Computed values

compound; space group; case; theory; remark; result
reaction Sn(N(CH3)2)4(g) + Si2H6(g) → Sn(N(CH3)2)3(SiH3)(g) + SiH3N(CH3)2(g); -; -; transition-state theory with Eckart tunneling on r2SCAN-D4//ωB97X-D3(BJ); not checked against measurements; "base-10 logarithm of the limiting high-pressure rate constant k_∞ in cm³ molecule⁻¹ s⁻¹ at 100 °C -26.6; base-10 logarithm of the limiting high-pressure rate constant k_∞ in cm³ molecule⁻¹ s⁻¹ at 200 °C -24.3; base-10 logarithm of the limiting high-pressure rate constant k_∞ in cm³ molecule⁻¹ s⁻¹ at 300 °C -22.8; base-10 logarithm of the limiting high-pressure rate constant k_∞ in cm³ molecule⁻¹ s⁻¹ at 400 °C -21.7"
capacitor at V = 0 (film: wurtzite Zn0.67Mg0.33O (0001), both electrodes: CoSi2 (111) with Si termination); -; 8 cation planes thick, ordered alloy with zigzag chains of the rarer cation, fluorite-type CoSi2 strained to fit the film, single domain, at the interface that the polarization points away from; r2SCAN+rVV10; "not checked against measurements; an electrode reconstructed; an interface reacted"; "vertical distance between the outermost film cations and the electrode's surface plane 2.35 Å; rumpling of the electrode's first atomic plane 0.57 Å; Bader charge per unit area of the electrode half nearer the interface 6.21 e/nm²; mean Bader charge q_Bader of the film's outermost O -1.52 e; height of the film's outermost O atom relative to its last cation plane 1.50 Å"
clean amorphous HfO2; -; "surface O atom (bonded to 2 Hf, and to Hf of the adsorbate; 0.5 Å below the adsorbate-free surface's top heavy atom) beside reacted HfCl4 (split into Cl3Hf (on Hf and O) and Cl (on Hf)), coverage 0.84 per nm²"; PBEsol ΔSCF on r2SCAN+rVV10 geometries; "its lab check passed, but had no case like this; one small patch, and a learned potential made the glass; other products may be lower"; "O 1s binding energy (referenced to the vacuum level of the adsorbate-free surface, calibrated to one measured line) 536.12 eV; ΔE_B(O 1s) relative to the substrate line 0.34 eV"
gaseous InH2; -; name: indium dihydride; G0W0@ωB97X-D3(BJ)//ωB97X-D3(BJ); not checked against measurements; "binding energy of the occupied level numbered 1 from the HOMO, degenerate sets counted once 7.7 eV; binding energy of the occupied level numbered 2 from the HOMO, degenerate sets counted once 10.3 eV; binding energy of the occupied level numbered 3 from the HOMO, degenerate sets counted once 11.0 eV; binding energy of the occupied level numbered 4 from the HOMO, degenerate sets counted once 13.5 eV; binding energy of the occupied level numbered 5 from the HOMO, degenerate sets counted once 14.2 eV; binding energy of the occupied level numbered 6 from the HOMO, degenerate sets counted once 24.7 eV"
solid Tl(acac); -; molecular crystal, space group Iba2, 4 formula units per primitive cell; r2SCAN-D4//rev-vdW-DF2; "the same calculation in rev-vdW-DF2 missed its lab check on differences between like compounds; the molecule's bonding changes as it leaves the crystal"; "static sublimation energy without vibrational contributions 109.0 kJ mol⁻¹; latent heat of sublimation at 298 K 104.0 kJ mol⁻¹; static sublimation energy (D4 dispersion term only) 44.9 kJ mol⁻¹"
wurtzite GaN co-doped with Ca (16.7% of cation sites) and Si (16.7% of cation sites); -; (0001) film at 0% biaxial strain, one quasi-random Ga32Ca8Si8N48 cell, lowest unconstrained path found for polarization reversal in 48 formula units; r2SCAN+rVV10; not checked against measurements; polarization switching barrier 88.6 meV per formula unit
formation of cyclo[CCCHCHCH]* and H* from cyclo[CCHCHCHCH]* on the Sc/Si-terminated ScSi(010) slab (bulk axes c < a < b); -; -; harmonic transition-state theory on RPBE//rev-vdW-DF2; -; "log10(k_f/s⁻¹) at 200 °C -1.2; log10(k_f/s⁻¹) at 300 °C 1.3; log10(k_f/s⁻¹) at 400 °C 3.1; 300 °C reverse rate constant per site at unit coverages, log10(k/s⁻¹) 3.2"
Pt; Fm-3m; free-standing 1.13 nm thick (111) film, 5 atomic layers, with 7.5 O atoms/nm² adsorbed in an ordered layer on the top face; RPBE on rescaled PBEsol geometries; not checked against measurements; adsorption energy per O atom relative to ½ O2 (negative = bound, no ZPE) -0.68 eV
cubic ZrN; -; Zn-for-Zr substitution; r2SCAN; not checked against measurements; "slope of the defect formation energy versus biaxial strain in the (001) plane (tensile positive) 66 meV/%; slope of defect formation energy vs. axial tensile strain, uniaxial stress in the [100] direction 27 meV/%"
amorphous GaZnO_x (Ga/Zn = 1/5); -; "O atom (bonded to 1 Ga and 2 Zn; to 1 Ga and 3 Zn without the defect; 2.64 Å from the defect) at an O vacancy holding one H (charge -1; as H on metal; the missing O was bonded to 4 Zn; nearest metals Zn at 1.6 Å, Zn at 1.8 Å, Zn at 2.1 Å, Zn at 2.3 Å and Zn at 3.1 Å)"; r2SCAN; "not checked against measurements; a learned potential made the glass; it may ionize in a larger cell; metals trap two of the electrons, and in HSE06 such forms are almost never as stable as charge +1; without the cell's charged background, about 0.2 eV higher per unit of positive charge; with the core hole its sign may differ"; "initial-state O 1s core-level binding energy shift relative to the O average in the defect-free film -0.53 eV; defect-induced initial-state shift in the O 1s binding energy of the same atom -0.56 eV"
Pd2Si; P-62m, no. 189; Ag-for-Si substitution, the lowest of the inequivalent sites; r2SCAN; not checked against measurements; defect formation energy of dissolved Ag, chemical potentials fixed by bulk Ag and bulk Si 1.84 eV
MoBr4(a) → MoBr3(a) + Br(a) on the Si-terminated (110) face of Mo5Si3; -; -; RPBE//rev-vdW-DF2; this method puts whole depositions too far uphill; ΔE of reaction with adsorbates at infinite separation -1.96 eV